DFT results

1. InSe(0001) [P6̄m2] with a LaNbO₄(221̄) [C2/c] overlayer: r2SCAN+rVV10 work of separation (WoS) 0.425 J m-2, minimum atom–atom distance between film and substrate 2.27 Å, interfacial dipole -0.270 eV
2. Ru(101̄0) [P6₃/mmc] with an Y₃Ge₄(001) [Cmcm] overlayer: r2SCAN+rVV10 work of separation (WoS) 3.99 J m-2, minimum atom–atom distance between film and substrate 2.39 Å, contact potential difference Φ(Y₃Ge₄) − Φ(Ru) -0.594 eV
3. VNi₃(112) [I4/mmm] with a Sb₂Te(0001) [P3̄m1] overlayer: r2SCAN+rVV10 work of separation (WoS) 1.85 J m-2, minimum atom–atom distance between film and substrate 2.51 Å, contact potential difference Φ(Sb₂Te) − Φ(VNi₃) -0.875 eV
4. I4/mmm In(110) on Fm-3m SrS(100): r2SCAN+rVV10 (remark: this method failed a lab check: work of separation) work of separation (WoS) 0.438 J m-2
5. OsSb₂(010) [Pnnm] with a Fe(110) [Im3̄m] overlayer: r2SCAN+rVV10 (remark: this method failed a lab check: work of separation) work of separation (WoS) 2.56 J m-2
6. CoS₂(100) [Pa3̄] with a La(100) [Fm3̄m] overlayer: r2SCAN+rVV10 work of separation (WoS) 5.46 J m-2, minimum atom–atom distance between film and substrate 2.63 Å, contact potential difference Φ(La) − Φ(CoS₂) -2.11 eV
7. MgSiAs₂(001) [I4̄2d] with a Pt(100) [Fm3̄m] overlayer: r2SCAN+rVV10 (remark: this method failed a lab check: work of separation) work of separation (WoS) 3.85 J m-2
8. SrS(100) [Fm3̄m] with a SrSn(111) [Cmcm] overlayer: r2SCAN+rVV10 (remark: this method failed a lab check: work of separation) work of separation (WoS) 0.424 J m-2
9. CaO(100) [Fm3̄m] with a HfC(100) [Fm3̄m] overlayer: r2SCAN+rVV10 (remark: this method failed a lab check: work of separation) work of separation (WoS) 2.38 J m-2
10. Au(100) [Fm3̄m] with a TmAu(110) [Pm3̄m] overlayer, fit 4: r2SCAN+rVV10 work of separation (WoS) 3.04 J m-2, minimum atom–atom distance between film and substrate 2.78 Å, contact potential difference Φ(TmAu) − Φ(Au) -1.51 eV
11. I4/mmm In(101) on I4/mcm KInTe2(100): r2SCAN+rVV10 (remark: this method failed a lab check: work of separation) work of separation (WoS) 0.305 J m-2
12. Fm-3m RbBr(100) on P-3m1 Ge2As2Te5(0001): r2SCAN+rVV10 work of separation (WoS) 0.221 J m-2, minimum atom–atom distance between film and substrate 3.85 Å, interfacial dipole -0.373 eV